Simulation summary

1. Ni$_2$GeSi [Pmc2$_1$, #26], under biaxial strain of +1% in the (010) plane, other dimensions fixed: r2SCAN meta-GGA density of states within about 0.2 eV of the Fermi level 0.259 states/eV per atom
2. InGaAsSb [R3m, #160], ε$_{biax}$ = -4.5% in the (0001) plane: PBE+D3(BJ) density of states within about 0.2 eV of the Fermi level 0.168 states/eV per atom, mean Fermi velocity 4.568 10⁵ m/s, energy relative to the unstrained cell 37.20 meV/atom, mean in-plane stress, positive in tension -4.618 GPa
3. RbMnTe$_2$ [I$\bar{4}$m2, #119], ε$_{biax}$ = +1.5% in the (001) plane: DFT-LDA density of states within about 0.2 eV of the Fermi level 0.434 states/eV per atom, mean Fermi velocity 3.804 10⁵ m/s, spin polarisation near the Fermi level 92.89 %, largest spin moment on one atom 3.915 μB, mean in-plane stress, positive in tension 0.186 GPa
4. Ti$_3$NbSi$_4$ [Pmmm, #47]: TPSS density of states within about 0.2 eV of the Fermi level 0.574 states/eV per atom
5. Re$_2$S$_3$Se [P3m1, #156]: SCAN density of states within about 0.2 eV of the Fermi level 0.771 states/eV per atom, largest spin moment on one atom 0.000 μB
6. Ba$_2$BiTaO$_6$ [P4/mmm, #123]: revTPSS density of states within about 0.2 eV of the Fermi level 0.106 states/eV per atom
7. HfWN$_2$ [P$\bar{6}$m2, #187], ε$_{biax}$ = -2.4% in the (0001) plane: GGA-PBE density of states within about 0.2 eV of the Fermi level 0.194 states/eV per atom, mean Fermi velocity 3.143 10⁵ m/s, energy relative to the unstrained cell 24.56 meV/atom, mean in-plane stress, positive in tension -16.03 GPa
8. Mo$_3$Co$_2$Ni [Cmmm, #65], same cell size and shape as Fe$_3$Co$_2$Ni: GGA-PBE density of states within about 0.2 eV of the Fermi level 1.077 states/eV per atom
9. CdAl$_2$ [P$\bar{3}$m1, #164]: GGA-PBE density of states within about 0.2 eV of the Fermi level 0.342 states/eV per atom, mean Fermi velocity 12.19 10⁵ m/s
10. PtPdNi$_2$Ge$_4$ [Pm, #6], ε$_{biax}$ = +2% in the (001) plane: rSCAN density of states within about 0.2 eV of the Fermi level 0.254 states/eV per atom
11. B2 RuAl [Pm$\bar{3}$m, #221]: DFT-LDA density of states within about 0.2 eV of the Fermi level 0.749 states/eV per atom, mean Fermi velocity 5.834 10⁵ m/s
12. WVGeSi$_3$ [Cm, #8]: WC density of states within about 0.2 eV of the Fermi level 0.335 states/eV per atom
13. In$_2$O [Pn$\bar{3}$m, #224]: GGA-PBEsol density of states within about 0.2 eV of the Fermi level 0.505 states/eV per atom, elastic constant C11 78.18 GPa, elastic constant C12 48.57 GPa, elastic constant C44 -7.67 GPa
14. WVS2Te2 [P-6m2]: rev-vdW-DF2 density of states within about 0.2 eV of the Fermi level 0.431 states/eV per atom, spin polarisation near the Fermi level -26.83 %, largest spin moment on one atom 0.682 μB
15. YbNiSb [F$\bar{4}$3m, #216], ε$_{biax}$ = +2.4% in the (001) plane: GGA-PBEsol (remark: doubtful) density of states within about 0.2 eV of the Fermi level 1.011 states/eV per atom, mean Fermi velocity 3.047 10⁵ m/s
16. rock-salt TiN [Fm-3m], at 6 GPa: GGA-PBEsol density of states within about 0.2 eV of the Fermi level 0.390 states/eV per atom, mean Fermi velocity 7.518 10⁵ m/s, Drude plasma energy (mean over directions) 8.047 eV, resistivity times mean free path, ρλ (mean over directions) 5.887 10⁻¹⁶ Ω m²; vs expt.: TiN (Fm-3m) at ambient pressure: plasma energy 7 eV